Simulation summary

B82-Zr2Al (space group P63/mmc) / revTPSS (remark: doubtful: it includes the strain energy of another functional's geometry) / energy of formation: -0.38 eV per atom
Ti2TaMoCu2 (space group P4mm), 1 + 1 superlattice / MS0 (remark: doubtful: it includes the strain energy of another functional's geometry) / energy of formation: -0.17 eV per atom